First-principles data

When cubic LaNiBi [#216] is calculated with r2SCAN (remark: without LO-TO splitting), the ω_max(Γ) is 139 cm-1.